First-principles data

| compound | symmetry | system | theory | remark | result | lab value |
|---|---|---|---|---|---|---|
| SnGe4S2Te3 | Cm | neutral S-on-Ge antisite (site 1 of 4), 30-atom cell, from the pure elements | HSE06 hybrid DFT | doubtful: it includes the strain energy of another functional's geometry | formation energy 1.44 eV | - |
| monoclinic Ag2SiTe3 | Cc | - | DFT (PBEsol) | doubtful: the gap is so narrow that the bands may be inverted | average electron effective mass 0.05 m₀ | - |
| SrAg2GaSi | - | (100) surface slab, about 9 Å thick (on the ordered crystal's own axes), with Au for the outermost Ag | HSE06 hybrid DFT | - | calculated VBM–CBM gap 0.00 eV | - |
| monoclinic IrBi2(001) | C2/m | 11.7 Å film | HSE06 hybrid DFT | - | calculated VBM–CBM gap 0.00 eV | bulk IrBi2 (phase not stated): band gap = 0 eV (a metal, no gap) |